First-principles data

crystal; system; theory; result
an intermediate of the gas-phase insertion MoO2I2 + SiCl2 → MoO2(SiCl2I)I; singlet, with both the old and the new bonds; ωB97X-D3(BJ); "entropy with respect to the infinitely separated reactants (298 K, 1 bar) -174.5 J/(mol K); net Hirshfeld charge on the first reactant moiety -0.09 e"
product complex of the gas-phase reaction Si(CH3)2(N(CH3)2)2 + HOSiH2OSiH2OH → Si(CH3)2(N(CH3)2)(OSiH2OSiH2OH) + HN(CH3)2; "singlet; second reactant: a molecular model of a pair of neighbouring silanols; surface modeled: silica"; ωB97X-D3(BJ); "entropy with respect to the infinitely separated reactants (298 K, 1 bar) -190.7 J/(mol K); r_N–H (extra reactant–reactant bond) 1.70 angstrom; order of the additional nitrogen-hydrogen bond between the two reacting species from Mayer analysis 0.12; net Hirshfeld charge on the first reactant moiety 0.27 e"
post-reaction complex in the gas-phase reaction of Al(CH₃)₃ with Si(OH)(OSiH₃)₃ to give Al(CH₃)₂(OH) and Si(CH₃)(OSiH₃)₃; "singlet; second reactant: a molecular model of a lone silanol; surface modeled: silica"; ωB97X-D3(BJ); "entropy with respect to the infinitely separated reactants (298 K, 1 bar) -233.8 J/(mol K); r_Al–O (extra reactant–reactant bond) 1.89 angstrom; order of the additional aluminum-oxygen bond between the two reacting species from Mayer analysis 0.56; net Hirshfeld charge on the first reactant moiety 0.07 e"
the reactant complex of the gas-phase insertion WO2Cl2 + SiF2 → WO2(SiClF2)Cl; singlet; ωB97X-D3(BJ); "entropy with respect to the infinitely separated reactants (298 K, 1 bar) -166.3 J/(mol K); r_W–F (extra reactant–reactant bond) 2.33 angstrom; order of the additional tungsten-fluorine bond between the two reacting species from Mayer analysis 0.21; r_O–Si (extra reactant–reactant bond) 1.98 angstrom; order of the additional oxygen-silicon bond between the two reacting species from Mayer analysis 0.53; net Hirshfeld charge on the first reactant moiety 0.12 e"
product complex of the gas-phase reaction HfCpCl3 + Si(OSiH3)3 → HfCpCl2 + SiCl(OSiH3)3; "doublet; second reactant: a molecular model of an E′ centre, which is a threefold Si with an unpaired electron; surface modeled: silica"; ωB97X-D3(BJ); "entropy with respect to the infinitely separated reactants (298 K, 1 bar) -225.7 J/(mol K); r_Hf–Si (extra reactant–reactant bond) 3.16 angstrom; order of the additional hafnium-silicon bond between the two reacting species from Mayer analysis 0.12; r_Hf–O (extra reactant–reactant bond) 2.31 angstrom; order of the additional hafnium-oxygen bond between the two reacting species from Mayer analysis 0.25; net Hirshfeld charge on the first reactant moiety -0.17 e"
intermediate of the gas-phase ligand exchange Rh(CH2CHCHCH2)Cp + AlH3 → RhH(CH2CHCHCH2) + AlH2Cp; total spin 0, having both the existing and the new bonds; ωB97X-D3(BJ); "entropy with respect to the infinitely separated reactants (298 K, 1 bar) -155.4 J/(mol K); r_Rh–Al (extra reactant–reactant bond) 2.38 angstrom; order of the additional rhodium-aluminum bond between the two reacting species from Mayer analysis 0.53; r_Rh–H (extra reactant–reactant bond) 1.73 angstrom; order of the additional rhodium-hydrogen bond between the two reacting species from Mayer analysis 0.40; net Hirshfeld charge on the first reactant moiety 0.03 e"
the product complex of the gas-phase abstraction MoF5 + SiH3 → MoF4 + SiH3F; triplet; ωB97X-D3(BJ); "entropy with respect to the infinitely separated reactants (298 K, 1 bar) -130.3 J/(mol K); net Hirshfeld charge on the first reactant moiety -0.28 e; fragment spin population of reactant 1 1.99"
gas-phase adduct of ScBr₃ with HCOOH preceding protonolysis to Sc(HCOO)Br₂ and HBr; S = 0; ωB97X-D3(BJ); "entropy with respect to the infinitely separated reactants (298 K, 1 bar) -159.5 J/(mol K); net Hirshfeld charge on the first reactant moiety -0.23 e"
exit-channel complex of the gas-phase Pt(CH₃)₂(CO)₂ + BH₃ → PtH(CH₃)(CO)₂ + BH₂CH₃ ligand exchange; S = 0; ωB97X-D3(BJ); "entropy with respect to the infinitely separated reactants (298 K, 1 bar) -159.3 J/(mol K); r_Pt–B (extra reactant–reactant bond) 2.30 angstrom; order of the additional platinum-boron bond between the two reacting species from Mayer analysis 0.24; r_Pt–H (extra reactant–reactant bond) 1.87 angstrom; order of the additional platinum-hydrogen bond between the two reacting species from Mayer analysis 0.31; net Hirshfeld charge on the first reactant moiety 0.26 e"
product complex of the gas-phase reaction Ru(EtCp)2 + Si(NH2)4 → Ru(NHSi(NH2)3)(EtCp) + EtCpH; "singlet; second reactant: a molecular model of an amino group; surface modeled: silicon nitride; EtCpH: 1-ethylcyclopentadiene"; ωB97X-D3(BJ); "entropy with respect to the infinitely separated reactants (298 K, 1 bar) -182.3 J/(mol K); r_Ru–N (extra reactant–reactant bond) 2.16 angstrom; order of the additional ruthenium-nitrogen bond between the two reacting species from Mayer analysis 0.47; net Hirshfeld charge on the first reactant moiety 0.16 e"
reactant complex of the gas-phase reaction Si(CH3)3(OCH3) + Si(OH)3(Si(OH)3) → Si(CH3)3(Si(OH)3) + Si(OH)3(OCH3); "singlet; second reactant: a molecular model of an oxygen vacancy, which is an Si-Si bond; surface modeled: silica"; ωB97X-D3(BJ); "entropy with respect to the infinitely separated reactants (298 K, 1 bar) -184.6 J/(mol K); net Hirshfeld charge on the first reactant moiety 0.15 e"
reactant complex (RC) for the abstraction MoOF₄(g) + H(g) → MoOF₃(g) + HF(g); S = 1/2; ωB97X-D3(BJ); "entropy with respect to the infinitely separated reactants (298 K, 1 bar) -40.8 J/(mol K); net Hirshfeld charge on the first reactant moiety 0.00 e; fragment spin population of reactant 1 0.01"
exit-channel complex of the gas-phase Si(OCH₃)₄ + Al(CH₃)₃ → Si(CH₃)(OCH₃)₃ + Al(CH₃O)(CH₃)₂ ligand exchange; S = 0; ωB97X-D3(BJ); "entropy with respect to the infinitely separated reactants (298 K, 1 bar) -183.6 J/(mol K); r_O–Al (extra reactant–reactant bond) 1.93 angstrom; order of the additional oxygen-aluminum bond between the two reacting species from Mayer analysis 0.48; net Hirshfeld charge on the first reactant moiety 0.04 e"
intermediate minimum on the potential energy surface for the gas-phase ligand exchange Al(CH₃)₂Cl + AlH₃ → AlH(CH₃)₂ + AlH₂Cl; total spin 0, having both the existing and the new bonds; ωB97X-D3(BJ); "entropy with respect to the infinitely separated reactants (298 K, 1 bar) -155.3 J/(mol K); internuclear distance R(Al–Al) of the extra bond between the two reacting species 2.81 angstrom; Mayer bond index of the additional Al–Al bond between the reactant fragments 0.19; net Hirshfeld charge on the first reactant moiety 0.05 e"
an intermediate of the gas-phase ligand exchange Al(CH3CH(CH3)O)(CH3)2 + SiH2Cl2 → Al(CH3)2Cl + SiH2ClOCH(CH3)2; singlet, with both the old and the new bonds, off the path; ωB97X-D3(BJ); "entropy with respect to the infinitely separated reactants (298 K, 1 bar) -197.2 J/(mol K); net Hirshfeld charge on the first reactant moiety 0.07 e"
the reactant complex of the gas-phase reaction MoO2Br2 + SiH3OH → MoO2(OSiH3)Br + HBr; "singlet; second reactant: a molecular model of a lone silanol, in its smallest model; surface modeled: silica"; ωB97X-D3(BJ); "entropy with respect to the infinitely separated reactants (298 K, 1 bar) -157.1 J/(mol K); net Hirshfeld charge on the first reactant moiety -0.09 e"